Simulation summary

HSE06 run on AsO6SbSn (space group P312) finished: cell volume per atom = 13 Å^3/atom
HSE06 run on PbSiO4 (space group P2221) finished: ρ = 4.479 g/cm³, mean nearest-neighbour (NN) spacing = 1.760 angstrom, a = 5.284 angstrom, unit cell dimension b = 8.562 angstrom, lattice constant c = 4.905 angstrom, avg. NN distance at the Pb site (4 neighbors) = 2.031 angstrom